Calculations on the (001) surface plane of NiAl<sub>2</sub> (Immm, No. 71) (12.0 Å thick) with DFT (LDA) yield an E<sub>vac</sub> − E<sub>F</sub> of 4.02 eV.

With DFT (PBEsol), we obtain for the (001) surface of Ti2SiGe3 (P2/c) (8.7 Å film) an E<sub>vac</sub> − E<sub>F</sub> of 4.00 eV.

With DFT (PBE), we obtain for the (100) surface of LiCu3 (I4/mmm) (9.1 Å film) an E<sub>vac</sub> − E<sub>F</sub> of 3.75 eV.

With DFT (PBEsol), we obtain for the (110) surface of WGeSi (I4mm) (11.5 Å film) an E<sub>vac</sub> − E<sub>F</sub> of 4.41 eV.

With DFT (PBE), we obtain for a (0001)-oriented film of vanadium disilicide (with a thickness of about 8 Å) (remark: doubtful) an E<sub>vac</sub> − E<sub>F</sub> of 4.15 eV.

Calculations on the (010) surface of WMo (Imma) (4.4 Å film) with DFT (PBEsol) yield an E<sub>vac</sub> − E<sub>F</sub> of 4.55 eV.

With DFT (PBE), we obtain for a (0001)-oriented film of tantalum digermanide (ca. 11 Å thick, outermost germanium exchanged for arsenic) an E<sub>vac</sub> − E<sub>F</sub> of 4.30 eV.

Calculations on the (11-20) surface plane of NbWMo (P3m1, No. 156) (11.2 Å thick) with DFT (PBEsol) yield an E<sub>vac</sub> − E<sub>F</sub> of 4.59 eV.

Calculations on the (110) surface plane of fluorite-type platinum dialuminide (Fm-3m, No. 225) (4.2 Å thick) with DFT (PBEsol) yield an E<sub>vac</sub> − E<sub>F</sub> of 4.57 eV.

Calculations on the (110) surface plane of Heusler MnRh<sub>2</sub>Sn (Fm-3m, No. 225) (4.4 Å thick) with DFT (PBEsol) yield an E<sub>vac</sub> − E<sub>F</sub> of 4.65 eV.

With DFT (PBE), we obtain for the (001) surface plane of LiCoAs (P4/nmm, No. 129) (6.1 Å thick) an E<sub>vac</sub> − E<sub>F</sub> of 2.95 eV.

With DFT (PBE), we obtain for the (11-20) surface plane of Sb<sub>2</sub>InP<sub>3</sub> (P-6m2, No. 187) (7.0 Å thick) an E<sub>vac</sub> − E<sub>F</sub> of 4.49 eV.